tetragonal (P42/nmc) Hf0.5Zr0.5O2 with Se on 3.12% of the anion sites (stress-free, one quasi-random Hf16Zr16O62Se2 cell) was studied in LDA (remark: the same calculation in r2SCAN+rVV10 missed its lab check; the tetragonal cell is distorted, and is tetragonal only on average; functionals disagree widely), where its mean static permittivity (at fixed strain) equals 31.3, its lowest principal static permittivity (at fixed strain) equals 20.8, its middle principal static permittivity (at fixed strain) equals 35.4 and its highest principal static permittivity (at fixed strain) equals 37.7.

vacancy-compensated Sm-doped HfO2 (monoclinic, P21/c) with 6.25% Sm on cation sites and 1.56% vacancies on O sites (fully relaxed Hf30Sm2O63 supercell, one special quasi-random structure) was studied in r²SCAN, where its mean static permittivity (at fixed strain) equals 17.7, its lowest principal static permittivity (at fixed strain) equals 15.0, its middle principal static permittivity (at fixed strain) equals 18.2 and its highest principal static permittivity (at fixed strain) equals 19.9.

Within GGA-PBEsol, perovskite CaTiO3:La,Al (4 La_Ca + 4 Al_Ti per 8 f.u.) (monodomain at 0 K and constant strain, one unstressed quasi-random configuration, SG P1, pseudocubic lattice parameters a ≤ b ≤ c) (remark: the same calculation in r2SCAN+rVV10 missed its lab check; the perovskite cell's tilts and polarity may come from its cation order; the cell is polar, so this may be a frozen ferroelectric's response; r2SCAN+rVV10 overestimates undoped CaTiO3's permittivity) is found to have a mean static permittivity of 47.8, a static permittivity along a of 50.3, a static permittivity along b of 41.9 and a static permittivity along c of 51.1.

Within LDA, monoclinic (P21/c) Hf0.5Zr0.5O2 with Nb on 12.5% of the cation sites and compensating vacancies on 3.12% of the cation sites (stress-free, one quasi-random Zr14Hf13Nb4O64 cell) is found to have a mean static permittivity (at fixed strain) of 19.5, a lowest principal static permittivity (at fixed strain) of 16.0, a middle principal static permittivity (at fixed strain) of 20.5 and a highest principal static permittivity (at fixed strain) of 22.0.

Within r²SCAN, monoclinic ZrO2, space group P21/c, with C substituted on 3.12% of the cation sublattice (fully relaxed Zr31CO64 supercell, one special quasi-random structure) is found to have a mean static permittivity (at fixed strain) of 19.3, a lowest principal static permittivity (at fixed strain) of 16.6, a middle principal static permittivity (at fixed strain) of 20.2 and a highest principal static permittivity (at fixed strain) of 21.2.

yttrium–silicon co-doped tetragonal HfO2 (P42/nmc), on 6.25% and 3.12% of cation sites respectively, with 1.56% of O sites vacant as compensation (fully relaxed Hf29Y2SiO63 supercell, one special quasi-random structure) was studied in LDA (remark: the same calculation in r2SCAN+rVV10 missed its lab check), where its mean static permittivity (at fixed strain) equals 34.6, its lowest principal static permittivity (at fixed strain) equals 22.9, its middle principal static permittivity (at fixed strain) equals 37.8 and its highest principal static permittivity (at fixed strain) equals 43.2.

Within LDA, monoclinic (P21/c) HfO2 with Sn on 12.5% of the cation sites (stress-free, one quasi-random Hf28Sn4O64 cell) is found to have a mean static permittivity (at fixed strain) of 17.2, a lowest principal static permittivity (at fixed strain) of 14.2, a middle principal static permittivity (at fixed strain) of 17.8 and a highest principal static permittivity (at fixed strain) of 19.6.

polar orthorhombic HfO2 (space group 29) with cation-site Ba at 3.12% and compensating O vacancies on 1.56% of the O sublattice (fully relaxed Hf31BaO63 supercell, one special quasi-random structure) was studied in HSE, where its mean static permittivity (at fixed strain) equals 21.3, its static permittivity along the long axis a (at fixed strain) equals 19.1, its static permittivity along b (at fixed strain) equals 22.3 and its static permittivity along the polar axis c (at fixed strain) equals 22.5.

Within GGA-PBEsol, Hf0.5Zr0.5O2 in the tetragonal P42/nmc structure with Ca replacing 3.12% of the cations, charge-balanced by vacancies on 1.56% of the O sites (-1% biaxial strain relative to the polar phase's (001) plane, lowest-energy orientation for this phase, one Zr16Hf15CaO63 SQS cell) (remark: the same calculation in r2SCAN+rVV10 missed its lab check) is found to have a mean static permittivity (at fixed strain) of 52.3, a static permittivity normal to the film (at fixed strain, with its fourfold axis in the film's plane) of 71.1, a lowest principal static permittivity (at fixed strain) of 20.3, a middle principal static permittivity (at fixed strain) of 65.3 and a highest principal static permittivity (at fixed strain) of 71.4.

monoclinic (P21/c) HfO2 with Y on 12.5% of the cation sites and compensating vacancies on 3.12% of the O sites, with the dopants filling adjacent cation planes in turn, normal to the polar phase's a axis (stress-free, Hf28Y4O62 cell) was studied in r²SCAN, where its mean static permittivity (at fixed strain) equals 17.2, its lowest principal static permittivity (at fixed strain) equals 14.6, its middle principal static permittivity (at fixed strain) equals 18.0 and its highest principal static permittivity (at fixed strain) equals 19.2.

Within r²SCAN+rVV10, Ce-substituted Pca2₁ Hf0.5Zr0.5O2, 6.25% of cation sites ((001) epitaxial film, -1% biaxial strain, alloy modeled by one Hf15Zr15Ce2O64 SQS) (remark: not checked against measurements) is found to have a mean static permittivity (at fixed strain) of 23.2, a static permittivity normal to the film (at fixed strain) of 25.0, a mean optical permittivity of 5.04, a static permittivity along the long axis a (at fixed strain) of 20.3, a static permittivity along b (at fixed strain) of 24.4 and a static permittivity along the polar axis c (at fixed strain) of 25.0.

Within r²SCAN+rVV10 with PBEsol's Born charges and ε∞, perovskite-structured SrHfO3 ((111)-oriented film under +2% biaxial strain, space group P21/c, pseudocubic axes with a ≤ b ≤ c, single domain, 0 K, constant strain) (remark: not checked against measurements) is found to have a mean static permittivity of 31.2, a static permittivity normal to the film of 27.0, a static permittivity along a of 30.5, a static permittivity along b of 30.5 and a static permittivity along c of 32.5.

Within LDA, aluminum–titanium co-doped tetragonal HfO2 (P42/nmc), on 12.5% and 6.25% of cation sites respectively, with 3.12% of O sites vacant as compensation (fully relaxed Hf26Al4Ti2O62 supercell, one special quasi-random structure) (remark: the same calculation in r2SCAN+rVV10 missed its lab check; the tetragonal cell is distorted, and is tetragonal only on average) is found to have a mean static permittivity (at fixed strain) of 25.8, a lowest principal static permittivity (at fixed strain) of 19.7, a middle principal static permittivity (at fixed strain) of 26.8 and a highest principal static permittivity (at fixed strain) of 30.9.

a rock-salt MgO supercell with 6 of its 16 Mg atoms replaced by Be (most stable configuration found, fully relaxed, P1 symmetry, pseudocubic a ≤ b ≤ c, clamped single-domain values at 0 K) was studied in r²SCAN+rVV10 with PBEsol's Born charges and ε∞ (remark: this method missed its lab check; the rock-salt cell is probably only metastable; the rock-salt cell is far from its ideal form; r2SCAN+rVV10 misses the rise in permittivity seen in real (Be,Mg)O films), where its mean static permittivity equals 11.1, its static permittivity along a equals 8.21, its static permittivity along b equals 6.97 and its static permittivity along c equals 18.0.

vacancy-compensated Al-doped Hf0.5Zr0.5O2 (monoclinic, P21/c) with 12.5% Al on cation sites and 3.12% vacancies on O sites (+2% biaxial strain relative to the polar phase's (111) plane, lowest-energy orientation for this phase, one Hf14Zr14Al4O62 SQS cell) was studied in GGA-PBEsol (remark: not checked against measurements; linear only in small fields), where its mean static permittivity (at fixed strain) equals 26.4, its static permittivity normal to the film (at fixed strain, with its long axis at about 55° to the film's normal, its twofold axis at about 55° to the film's normal and the normal within its obtuse angle) equals 27.5, its lowest principal static permittivity (at fixed strain) equals 16.8, its middle principal static permittivity (at fixed strain) equals 21.1 and its highest principal static permittivity (at fixed strain) equals 41.2.

Within GGA-PBEsol, polar orthorhombic HfO2 (space group 29) with cation-site Cd at 9.38% and compensating O vacancies on 4.69% of the O sublattice (fully relaxed Hf29Cd3O61 supercell, one special quasi-random structure) is found to have a mean static permittivity (at fixed strain) of 23.6, a static permittivity along the long axis a (at fixed strain) of 21.2, a static permittivity along b (at fixed strain) of 24.3 and a static permittivity along the polar axis c (at fixed strain) of 25.3.

tetragonal (P42/nmc) Hf0.5Zr0.5O2 with Co on 9.38% of the cation sites and compensating vacancies on 4.69% of the O sites (stress-free, one quasi-random Zr15Hf14Co3O61 cell) was studied in r²SCAN+rVV10 (remark: this method missed its lab check; the tetragonal cell is distorted, and is tetragonal only on average), where its mean static permittivity (at fixed strain) equals 31.1, its lowest principal static permittivity (at fixed strain) equals 22.4, its middle principal static permittivity (at fixed strain) equals 31.3 and its highest principal static permittivity (at fixed strain) equals 39.6.

polar orthorhombic ZrO2 (space group 29) with cation-site Gd at 6.25% and compensating O vacancies on 1.56% of the O sublattice (fully relaxed Zr30Gd2O63 supercell, one special quasi-random structure) was studied in GGA-PBEsol, where its mean static permittivity (at fixed strain) equals 27.7, its static permittivity along the long axis a (at fixed strain) equals 22.5, its static permittivity along b (at fixed strain) equals 28.8 and its static permittivity along the polar axis c (at fixed strain) equals 31.8.

Within r²SCAN+rVV10, P21/c monoclinic ZrO2 with cation-site Nb (12.5%) and anion-site N (6.25%) (fully relaxed Zr28Nb4O60N4 supercell, one special quasi-random structure) is found to have a mean static permittivity (at fixed strain) of 22.0, a lowest principal static permittivity (at fixed strain) of 17.2, a middle principal static permittivity (at fixed strain) of 23.7 and a highest principal static permittivity (at fixed strain) of 25.1.

HfO2 in the tetragonal P42/nmc structure with Ca replacing 6.25% of the cations, charge-balanced by vacancies on 3.12% of the O sites (0% biaxial strain relative to the polar phase's (111) plane, lowest-energy orientation for this phase, one Hf30Ca2O62 SQS cell) was studied in LDA (remark: the same calculation in r2SCAN+rVV10 missed its lab check; the tetragonal cell is distorted, and is tetragonal only on average), where its mean static permittivity (at fixed strain) equals 34.3, its static permittivity normal to the film (at fixed strain, with its fourfold axis at about 55° to the film's normal) equals 32.0, its lowest principal static permittivity (at fixed strain) equals 23.7, its middle principal static permittivity (at fixed strain) equals 31.2 and its highest principal static permittivity (at fixed strain) equals 47.9.

Within r²SCAN+rVV10, tetragonal (P42/nmc) Hf0.5Zr0.5O2 with Y on 12.5% of the cation sites and Nb on 12.5% of the cation sites (stress-free, one quasi-random Hf12Zr12Y4Nb4O64 cell) (remark: this method missed its lab check) is found to have a mean static permittivity (at fixed strain) of 36.3, a lowest principal static permittivity (at fixed strain) of 22.0, a middle principal static permittivity (at fixed strain) of 41.4 and a highest principal static permittivity (at fixed strain) of 45.5.

monoclinic (P21/c) Hf0.5Zr0.5O2 (clamped to the polar phase's (011) plane at +1% biaxial strain, in its own lowest orientation, one quasi-random Hf16Zr16O64 cell) was studied in LDA (remark: not checked against measurements), where its mean static permittivity (at fixed strain) equals 20.0, its static permittivity normal to the film (at fixed strain, with its long axis in the film's plane and its twofold axis at about 45° to the film's normal) equals 22.0, its mean optical permittivity equals 5.22, its lowest principal static permittivity (at fixed strain) equals 15.5, its middle principal static permittivity (at fixed strain) equals 21.9 and its highest principal static permittivity (at fixed strain) equals 22.7.

Within HSE, vacancy-compensated Pb-doped HfO2 (monoclinic, P21/c) with 9.38% Pb on cation sites and 4.69% vacancies on O sites (fully relaxed Hf29Pb3O61 supercell, one special quasi-random structure) is found to have a mean static permittivity (at fixed strain) of 19.1, a lowest principal static permittivity (at fixed strain) of 16.8, a middle principal static permittivity (at fixed strain) of 19.9 and a highest principal static permittivity (at fixed strain) of 20.6.

Within HSE, tetragonal (P42/nmc) ZrO2 with Y on 6.25% of the cation sites, Ti on 3.12% of the cation sites and compensating vacancies on 1.56% of the O sites (stress-free, one quasi-random Zr29Y2TiO63 cell) (remark: the same calculation in r2SCAN+rVV10 missed its lab check) is found to have a mean static permittivity (at fixed strain) of 39.1, a lowest principal static permittivity (at fixed strain) of 21.4, a middle principal static permittivity (at fixed strain) of 44.8 and a highest principal static permittivity (at fixed strain) of 51.1.